Calculated properties

Sn4Si4C5Ge3 (P3m1) (-2.4% biaxial strain in the (0001) plane) was studied in DFT (LDA), where its theoretical band gap equals 0.00 eV. Within DFT-r2SCAN, Sr2RuSnO6 (I4/m) (remark: not the ground state) is found to have a theoretical band gap of 0.27 eV. Within DFT-PBEsol, cubic perovskite KMnF3 (Pm-3m) (remark: not the ground state; doubtful) is found to have a theoretical band gap of 0.90 eV. Within DFT-PBE, LuGaPAs (Pmm2) (+1.6% biaxial strain in the (010) plane) is found to have a theoretical band gap of 0.25 eV.